DFT results

crystal; symmetry; system; functional; result
Al₂MgO₆Si; P3̄m1; In(Mg) center, 1/4 substitution; MACE-MPA-0+D3(BJ) (machine-learned potential); substitution energy 2.88 eV
WMoTe4; Pmmn; sheet, 2 layers; DFT-LDA; ionization potential 5.01 eV